[DFT-r2SCAN] YBiO4 in I41/amd: static dielectric constant = 16
[DFT-r2SCAN] trigonal AgSnGaF₆ in P3, no. 143, -1.5% (0001) biaxial strain: static dielectric constant = 28